amorphous In-Zn oxide (In:Zn = 1:1), O atom (bonded to 4 In; 3.35 Å from the defect) at interstitial H (charge -1; as H on metal; nearest metals In at 1.7 Å, In at 1.9 Å, In at 2.7 Å, In at 2.8 Å and In at 3.4 Å) by r2SCAN meta-GGA (remark: not checked against measurements; a learned potential made the glass; usually not the lowest form at this charge; without the cell's charged background, about 0.2 eV higher per unit of positive charge; with the core hole its sign may differ) -> initial-state O 1s core-level binding energy shift relative to the O average in the defect-free film 0.53 eV, O 1s binding energy shift in the initial-state approximation, relative to the same atom without the defect -0.11 eV
decomposition of surface-bound MoO₂F₂ to surface-bound MoOF₂ and oxygen adatom on Mo(321) by RPBE//rev-vdW-DF2 (remark: this method puts whole depositions too far uphill) -> energy change of the surface reaction, each species adsorbed on its own -0.40 eV
methylated a-SiO₂ representing SiOCH, with surface densities of 2.8 nm⁻² for Si-CH₃ and 1.4 nm⁻² for OH, dicarbonyl(cyclopentadienyl)(ethyl)ruthenium adsorbed on a full inhibitor layer of bis(dimethylamino)dimethylsilane (bound by SiMe2(NMe2)2 + H* → SiC4H12N* + C2H7N; 0.7 per nm²), at a gas pressure of 10 Pa, in a 1.45 nm² simulation cell by transition-state theory on HSE06-D3(BJ)//r2SCAN+rVV10 (remark: not checked against measurements; one patch of a glass that a learned potential made; the slab may have a lower form; with estimated vibrations) -> log10 θ_eq of the intact molecule at 250 °C, neglecting reactions -7.9
amorphous In-Ga-Zn oxide (In:Ga:Zn = 4:1:1), O atom (neighbours Ga at 1.84 Å (which has 4 O), Ga at 1.97 Å (4 O), In at 2.15 Å (5 O), Zn at 2.43 Å (4 O); 2.61 Å from the defect) at interstitial H (charge 0; as H on metal; nearest metals Zn at 1.8 Å, Zn at 2.3 Å, Zn at 2.3 Å, Ga at 2.3 Å and Ga at 2.5 Å) by r2SCAN meta-GGA (remark: a learned potential made the glass; the structure isn't a minimum in HSE06; this form is never the stable one in HSE06) -> spin-up minus spin-down s-electron count in the atomic PAW sphere 0.003 electrons, p spin population ρ_p inside the atom's PAW sphere 0.050 electrons
Hf in place of one Ir atom in the top plane of the Ir(111) surface by r2SCAN+rVV10 on rescaled rev-vdW-DF2 geometries (remark: the same calculation in rev-vdW-DF2 missed its lab check on pure metals) -> reaction energy ΔE for host + Hf(s) → Hf-substituted host + Ir(s) -3.05 eV, energy change on moving the impurity to this site from an equivalent site 4.4 Å below the surface -0.36 eV
CH₃CCH on Ru/Si-terminated RuSi(110) (CsCl prototype) by r2SCAN+rVV10//rev-vdW-DF2 (remark: the same calculation in rev-vdW-DF2 missed its lab check) -> adsorption energy (negative values indicate binding) -1.89 eV, energy of formation from CH₄(g) and H₂(g) 3.41 eV
aqueous oxidation of the Ge-H bond of GeH(GeH3)2-H (a cluster model of germanium) by H2O2 with HF, one-step oxidation mechanism, with 3 additional explicit waters, etchant as a preformed complex at 1 M by LC-ωPBE-D3(BJ)/SMD//B3LYP-D4 (remark: this method missed its lab check; the change with temperature is unreliable; B3LYP-D4 and ωB97M-V disagree, so the saddle may be misplaced; ωB97M-V's barriers for Ge and SiGe are far above those from measured etch rates) -> log10 k (Eyring, per bond, k in s⁻¹, 80 °C, 1 M preassociated etchant) -12.8
amorphous Al₂O₃/amorphous InGaZnO₄ heterostructure, mean line of the regular Al atoms inside the amorphous Al2O3 in a stack by PBEsol ΔSCF on HSE06 geometries (remark: one small model of the interface) -> energy of the Al 2p core level below the valence band maximum (VBM) of amorphous InGaZnO₄, calibrated to a single measured line 72.87 eV
InGaZnO₄ in a low-density amorphous state at 5.24 g/cm³, In atom (bonded to 6 O; 3.96 Å from the defect) at interstitial H (charge -1; as a hydroxyl; nearest metals Ga at 2.5 Å, In at 2.6 Å, In at 2.9 Å, Ga at 2.9 Å and In at 3.0 Å) by HSE06 on r2SCAN geometries (remark: such values missed their lab check, which had only other elements; a learned potential made the glass; metals trap two of the electrons, and in HSE06 such forms are almost never as stable as charge +1; includes a lasting rearrangement of the glass) -> ¹¹⁵In NMR quadrupolar coupling parameter C_Q 152 MHz
OH-covered monoclinic HfO₂(1̄11) (2.3 terminal OH nm⁻², 2.3 bridging OH nm⁻²), band of the torsion of OH bonded to Hf (3 modes per cell), slab model with a cell area of 1.3 nm² by DFT (PBEsol) (remark: not checked against measurements) -> integrated IR absorption intensity per cell, polarised along the surface normal 150 km/mol
dissociative electron capture by gaseous AsOBr₃ to give AsBr₃ + O⁻ by ωB97M-V//ωB97X-D3(BJ) (remark: not checked against measurements) -> 0 K thermochemical threshold energy 1.44 eV
gas-phase dissociation SnMe3 → SnMe2 + CH3 by PBE0-D3(BJ)//ωB97X-D3(BJ) (remark: not checked against measurements) -> D_0 1.69 eV
zincblende AlN with 4.17% La cation substitution, relaxed lattice parameters and positions (zero stress), one Al₄₆La₂N₄₈ SQS, no configurational averaging by r2SCAN+rVV10 (remark: not checked against measurements) -> energy relative to the wurtzite-type (B4) structure 53.6 meV per formula unit
gamma-molybdenum monocarbide (space group P6̄m2) by RPBE//rev-vdW-DF2 (remark: not checked against measurements) -> heat of formation at 298 K from harmonic phonons -0.129 eV/atom
isolated system of one neutral oxygen atom and one neutral gallium atom, lowest state found, head-on (180° c.m. scattering), c.m. energies by scalar-relativistic r2SCAN (remark: not checked against measurements) -> apsis of the collision at 1 eV 1.294 angstrom, apsis of the collision at 3 eV 1.252 angstrom, apsis of the collision at 10 eV 1.152 angstrom, apsis of the collision at 30 eV 1.004 angstrom, apsis of the collision at 100 eV 0.788 angstrom, apsis of the collision at 300 eV 0.579 angstrom
H/Si(110), reaction SiH4(g) + H* → SiH3* + H2(g) (exchange with a surface group; the molecule's Si atom gives one of its own H atoms to the leaving group, and takes the surface's) at a surface Si atom, 1.25 nm² simulation cell by r2SCAN+rVV10 -> r(Si-Si), bond formed, in the product geometry 2.35 angstrom, d_Si-H (new bond, final state) 1.48 angstrom